Simulation summary

We ran BEEF-vdW on rev-vdW-DF2 geometries on an ordered monolayer of the thiol C12H26S (R-SH → RS* + ½ H2, R = dodecyl) on clean Ru(10-10) (coverage 3.49 molecules nm⁻², 2 per surface cell) (remark: this kind of calculation missed its lab check; such changes were mostly too negative) and found that its ΔΦ is -1.26 eV. We ran DFT-r2SCAN on the 10 non-hydroxyl O atoms (those within 4 Å of the defect) at interstitial H (charge +1; as a hydroxyl; nearest metals In at 2.7 Å, Zn at 2.9 Å, In at 3.0 Å, Zn at 3.0 Å and In at 3.0 Å) in amorphous mixed oxide of indium, gallium and zinc in the atomic proportions 2:2:1 (remark: not checked against measurements; a learned potential made the glass; includes a lasting rearrangement of the glass; without the cell's charged background, about 0.2 eV higher per unit of positive charge) and found that its site-averaged initial-state O 1s CLBE shift relative to the same sites without the defect is 0.01 eV. We ran ωB97X-D3(BJ) on the reactant complex of the gas-phase abstraction PtCl2(CO)2 + GeH3 → PtCl(CO)2 + GeH3Cl (doublet) and found that its entropy relative to the separated reactants at 298 K and 1 bar is -132.1 J/(mol K), its length of the additional Pt-Ge bond between the two reactants is 2.43 Å, its Mayer bond order for the additional inter-reactant Pt-Ge bond is 0.74, its sum of Hirshfeld atomic charges Σq over the fragment from reactant 1 is -0.02 e and its net spin population on the first reactant fragment is 0.97. When the Ga-Al pair (GaHf–AlHf) in ordered Hf0.5Zr0.5O2 [Pc, no. 7] (polar orthorhombic phase, Hf and Zr in alternate (001) planes, charge -1, spin 1/2, about C1 symmetry, nucleus: Zr with 7 O at 2.02 to 2.31 Å, 2.22 Å from the atom with the most spin) is calculated with PBEsol on HSE06 geometries (remark: this charge is never the stable one), the Voronoi spin population of the atom is -0.006 electrons. We ran r2SCAN+rVV10 on the reaction Nb-O + HF → Nb-F + H-O of one molecule with one Nb-O bond in Nb2O5 in non-crystalline form (in the pre-reactive complex for attack at Nb in 6-fold O coordination, at a typical 2 Å bond to a leaving O that links 2 Nb at an angle of 163°) (remark: a learned potential made the glass; other bonds change too) and found that its distance of the departing oxygen atom from the attacked niobium atom is 2.03 Å, its distance between the attacked Nb and the F of the molecule is 3.45 Å, its distance of the transferred hydrogen atom from the molecule's fluorine atom is 1.04 Å and its O(leaving)–H(transferred) distance is 4.15 Å. When an F atom (in ClF; bonded to Cl) of reacted ClF3 (split into ClFO (with O from the slab, with no bond to the surface) and 2 × F (on Si)) on dehydrated amorphous SiO2 with strained, exposed Si sites and 1.4 free OH/nm² (surface concentration Γ = 0.69 nm⁻²) is calculated with HSE06 ΔSCF on r2SCAN+rVV10 geometries (remark: not checked against measurements; one small patch, and a learned potential made the glass; the surface is metastable, as it has a lower form; other products may be lower; less sure, as electrons probably drifted into a level that the hole pulls down), the F 1s binding energy shift with respect to the mean F bonded to Cl in the free ClF3 molecule (3 atoms) is -0.59 eV. When the Te-Be pair (TeAs–BeGa) in CuAu-type In0.5Ga0.5As (In and Ga in alternate (001) planes (the real alloy is mostly random), charge 0, atom: In with 3 As at 2.60 to 2.61 Å and 1 Te at 2.84 Å, 2.8 Å from the defect) is calculated with r2SCAN ΔSCF (remark: such values missed their lab check, which had only other elements; one k-point can split like atoms by about 0.3 eV), the ΔBE(In 3d) vs. defect-free bulk is 0.21 eV, the initial-state term of ΔEB(In 3d) (defective minus perfect crystal) is 0.21 eV and the final-state relaxation contribution to the In 3d BE shift from the perfect-lattice value is 0.00 eV. When the reaction Ni(tmeda)Cl2(g) + 2 Al(C2H5)3(g) → Ni(s) + 2 Al(C2H5)2Cl(g) + tmeda(g) + C2H4(g) + C2H6(g) (tmeda: tetramethylethylenediamine) is calculated with optB88-vdW//rev-vdW-DF2 (remark: this method missed its lab check, putting depositions too far uphill), the free energy of reaction, ΔGr, at 200 °C and a partial pressure of 1 bar for each gas is -3.13 eV, the free energy of reaction, ΔGr, at 300 °C and a partial pressure of 1 bar for each gas is -3.43 eV and the free energy of reaction, ΔGr, at 400 °C and a partial pressure of 1 bar for each gas is -3.73 eV. We ran ωB97M-V//r2SCAN+rVV10 on the etch step (*N)2(*NH)SiF + HF(g) + H2O(g) → (*N)(*NH)SiF2 + *NH + H2O(g) (HF breaking the Si-N back bond (to *N), with H2O as the proton's relay) on (0001) surface of β-Si3N4 with 6.0 NH2 nm⁻² and 6.0 NH nm⁻² (periodic surface cell, 1.50 nm² in area) (remark: not checked against measurements) and found that its co-adsorption energy of both molecules before reaction (negative if bound) is -1.23 eV, its reaction energy ΔE = E(separated products) − E(separated reactants) is 0.11 eV, its E_rxn at the best site found, isolated reactants to isolated products is -0.24 eV and its reaction energy from the separated reactants to the adsorbed products, before desorption is -0.34 eV. We ran r2SCAN ΔSCF on r2SCAN+rVV10 geometries on a surface Ti atom (bonded to 5 O, and to O of the adsorbate; 0.7 Å below the adsorbate-free surface's top heavy atom) beside intact adsorbed CF3COOH on pristine (101) facet of anatase TiO2 (surface concentration Γ = 0.86 nm⁻²) (remark: its lab check passed, but had no case like this; its calibration, in a metal, may not carry over; less sure for a transition metal in a compound) and found that its Ti 2p3/2 core-level binding energy (CLBE, from the surface's pre-adsorption vacuum level, aligned to one measured peak) is 463.51 eV. When an O atom (bonded to 4 In; 3.94 Å from the defect) at an O vacancy holding two H (charge 0; as two H on metals; the missing O was bonded to 4 In; nearest metals In at 2.1 Å, In at 2.2 Å, In at 2.3 Å, In at 2.4 Å and Ga at 3.2 Å) in amorphous mixed oxide of indium, gallium and zinc in the atomic proportions 4:1:1 is calculated with DFT-r2SCAN (remark: such values missed their lab check; a learned potential made the glass), the ¹⁷O quadrupole coupling constant (C_Q) is 1.68 MHz and the quadrupolar asymmetry parameter ηQ is 0.89. We ran LDA on rescaled PBEsol geometries on the [0-11]-oriented step edge, as found on vicinal surfaces inclined toward (100), on the (211) face of W [Im-3m, no. 229] (non-reconstructed (833) vicinal slab, 1 ML step height, 10.0 Å terrace width) (remark: such dipoles came out smaller than the few measured ones) and found that its step dipole moment per repeat unit (positive when it reduces the work function) is 0.180 D.